Calculated properties

wurtzite ZnO alloyed with Mg at 25% of the cation sites, σ = 0, monodomain, single SQS configuration, Zn36Mg12O48; PBEsol (remark: not checked against measurements); piezoelectric tensor component e33 1.34 C m⁻²; piezoelectric tensor component e31 -0.64 C m⁻²; piezoelectric tensor component e15 -0.48 C m⁻²; piezoelectric stress constant e31,f of a clamped thin film -1.34 C m⁻²
wurtzite Ga0.75Sc0.25N alloyed with Y at 16.7% of the cation sites, σ = 0, monodomain, single SQS configuration, Ga28Sc12Y8N48; PBEsol (remark: not checked against measurements); piezoelectric tensor component e33 2.34 C m⁻²; piezoelectric tensor component e31 -0.60 C m⁻²; piezoelectric tensor component e15 -0.28 C m⁻²; piezoelectric stress constant e31,f of a clamped thin film -2.18 C m⁻²
polar orthorhombic (Pca21) HfO2 with Sc on 6.25% of the cation sites, compensating vacancies on 1.56% of the O sites and uncompensated vacancies on 1.56% of the O sites, stress-free, one quasi-random Hf30Sc2O62 cell, single domain, axis 1 the long one and 3 along the polarization as counted from fluorite; r2SCAN+rVV10 (remark: not checked against measurements); piezoelectric tensor component e33 -1.35 C m⁻²; piezoelectric tensor component e31 -1.29 C m⁻²; piezoelectric tensor component e32 -1.28 C m⁻²; piezoelectric tensor component e15 -0.18 C m⁻²; piezoelectric tensor component e24 0.64 C m⁻²
wurtzite Al0.67Sc0.33N alloyed with B at 8.33% of the cation sites, (0001)-oriented film at +3% biaxial strain, single Al28Sc16B4N48 special quasirandom structure, monodomain; r2SCAN+rVV10 (remark: not checked against measurements; functionals disagree widely); piezoelectric tensor component e33 3.42 C m⁻²